1. Y4SnSbSe2 (P2/m): DFT (PBEsol) Debye characteristic temperature from elastic data 287.6 K